Computed values

Formula & Space group & Theory & Remark & Formation energy per atom [eV per atom] \\
\hline
Ag2ZnO4 & I41/a & SCAN & doubtful: it includes the strain energy of another functional's geometry & -0.52 \\
Mg₂In₂O₅ & P6₃/mmc, #194 & vdW-DF2 & doubtful: it includes the strain energy of another functional's geometry & -2.27 \\
Rh₃GaGe₂ & P6/mmm, #191 & MACE-MPA-0 (machine-learned potential) & - & -0.45 \\
SrSn₄Se₄S & Immm, #71 & PET-OMat-S (machine-learned potential) & - & -0.75 \\